According to r2SCAN, the O atom (of those within 4 Å) whose 1s level changes most at an O vacancy holding one H (charge -1; with two electrons trapped on metals) in amorphous InGaZnO4 (remark: such values missed their lab check; a learned potential made the glass; most sites may ionize in a larger cell; some sites aren't minima in HSE06; some sites include a lasting rearrangement of the glass; most sites are probably less stable than at charge +1) has a size of the quadrupole coupling C_Q of ¹⁷O (mean over the 9 sites where it's bonded to 2 In and 1 Ga) of 4.37 MHz, a size of the quadrupole coupling C_Q of ¹⁷O (mean over the 7 sites where it's bonded to 2 In, 1 Ga and 1 Zn) of 2.88 MHz, a size of the quadrupole coupling C_Q of ¹⁷O (mean over the 4 sites where it's bonded to 2 In and 2 Zn) of 3.24 MHz, a size of the quadrupole coupling C_Q of ¹⁷O (mean over the 7 sites where it's bonded to 1 In, 1 Ga and 1 Zn) of 5.04 MHz, a size of the quadrupole coupling C_Q of ¹⁷O (mean over the 5 sites where it's bonded to 1 In, 1 Ga and 2 Zn) of 2.46 MHz and a size of the quadrupole coupling C_Q of ¹⁷O (mean over the 6 sites where it's bonded to 1 In and 3 Zn) of 3.04 MHz.